Computed values

1. the reaction O2* → 2 O* on Ru(0001) precovered with 1.9 acac per nm², 1.59 nm² cell, acac: acetylacetonate: rev-vdW-DF2 (remark: this method missed its lab check on clean surfaces' barriers; no saddle, as the path falls straight to the products) energy of the proposed path's top above the separately adsorbed products 3.36 eV
2. reaction NiCl* → Ni* + Cl* on Al/Ni-terminated NiAl(110) precovered with 7.5 AlCl per nm², surface cell area 0.94 nm²: r²SCAN+rVV10//rev-vdW-DF2 (remark: the same calculation in rev-vdW-DF2 missed its lab check on clean surfaces' barriers; the layer rearranges into a higher form than its reference, and a lower one may exist; an adsorbed state may be short-lived; the barrier may be far too high, as the top wasn't joined to the reactant; no saddle, as the path falls straight to the products) energy of the proposed path's top above the separately adsorbed products 1.51 eV
3. the reaction SiH4* → SiH3* + H* on Rh(111) precovered with 4.0 Cl per nm², 1.01 nm² cell: optB88-vdW//rev-vdW-DF2 (remark: the same calculation in rev-vdW-DF2 missed its lab check on clean surfaces' barriers; an adsorbed state may be short-lived; no saddle was found on the path; further bonds break past the saddle) energy of the proposed path's top above the separately adsorbed products 1.53 eV
4. the reaction HBr* → Br* + H* on Mo(110) precovered with 8.0 N per nm², 1.12 nm² cell: RPBE//rev-vdW-DF2 (remark: the layer rearranges into a higher form than its reference, and a lower one may exist; the barrier may be far too high, as the top wasn't joined to the reactant; no saddle, as the path falls straight to the products) energy of the proposed path's top above the separately adsorbed products 1.47 eV